rhodium iridium zinc silicide (RhIrZnSi) [F-43m, cubic]
functional: DFT-r2SCAN
bulk modulus B: 251 GPa

calcium zinc bismuth antimonide (Ca2ZnBiSb) [Cmc21, orthorhombic]
functional: r²SCAN+rVV10
electric field gradient (EFG) Vzz at zinc nuclei: 1.86 ×10²¹ V/m²
electric field gradient asymmetry η at the zinc nucleus: 0.35
magnitude of CQ(Zn): 5.48 MHz
position of the highest-frequency peak in the zinc NQR spectrum: 1.61 MHz
electric field gradient (EFG) Vzz at bismuth nuclei: -34.5 ×10²¹ V/m²
electric field gradient asymmetry η at the bismuth nucleus: 0.24

CoNi intermetallic [P4/nmm, tetragonal]
functional: DFT-r2SCAN
ε2^inter(3 eV): 14
ε2^inter(5 eV): 4.0

α-Ca3Al2N4
functional: r²SCAN shifted to the HSE06 gap
RI (long-wavelength limit): 2.20
high-frequency dielectric constant ε∞: 4.84
index of refraction n for 589 nm light: 2.29
birefringence in the long-wavelength limit: 0.040
birefringence at 589 nm: 0.053
Abbe number: 17

C13H9NO3 [P-1, triclinic]
functional: r²SCAN+rVV10
effective mass mn* for electrons 9° away from [110]: 15 m0
effective mass mn* for electrons 6° away from [1−10]: 24 m0

MnPdAl2 [P4/mmm]
functional: DFT-r2SCAN
magnetization: 0.67 T
degree of spin polarisation at the Fermi energy: -27 %

Hf3Ni2Pd2As4 [Pm]
functional: DFT-r2SCAN
Bader partial charge averaged over Hf sites: 1.72 e
Bader partial charge averaged over Ni sites: -0.22 e
Bader partial charge averaged over Pd sites: -0.50 e
Bader partial charge averaged over As sites: -0.93 e

lanthanum gold germanide (LaAu3Ge) [Cm, monoclinic]
functional: DFT-r2SCAN
bare conduction-electron plasma energy Ep: 4.47 eV
minimum unscreened plasma energy over polarizations: 4.28 eV
lowest-energy plasmon: 11.19 eV
plasmonic quality factor −ε1/ε2 at 633 nm: 0.59
solar absorptance αs (opaque): 39 %
visible light transmittance of a 10 nm film: 29 %

C4H4ClNOS [P21/c, monoclinic]
functional: r²SCAN+rVV10
electron effective mass for density of states calculations: 6.9 m0
CB effective density of states at 300 K: 4.5e+20 per cm³
splitting between the lowest and second-lowest conduction bands: 0.00 eV
mh*: 7.6 m0
density of states effective mass of holes: 7.6 m0
effective density of states in the valence band at 300 K: 5.3e+20 per cm³

actinium palladium hydride (AcPd4H6) [P1, triclinic]
functional: DFT-r2SCAN
⟨V_Bader⟩(Ac): 24.2 Å^3
⟨V_Bader⟩(Pd): 18.2 Å^3
⟨V_Bader⟩(H): 4.5 Å^3

orthorhombic zinc monoantimonide
functional: r²SCAN shifted to the HSE06 gap
theoretical onset–gap separation (E_onset − E_gap): 0.43 eV
E_onset (direct absorption, α = 10/μm): 1.63 eV
linear absorption coefficient (direct transitions, 589 nm): 37 per μm
photovoltaic efficiency limit of a 0.5 μm film from direct optical transitions: 14.9 %

ScMgIr2 intermetallic [P4/mmm, tetragonal]
functional: DFT-r2SCAN
plasma frequency: 6.80 eV
RMS Fermi velocity: 9.39 ×10⁵ m/s
figure of merit ρ0λ: 10.3 ×10⁻¹⁶ Ω m²
minimum plasma frequency: 6.60 eV
largest principal value of ωp: 7.20 eV
ρλ product along the best axis: 8.85 ×10⁻¹⁶ Ω m²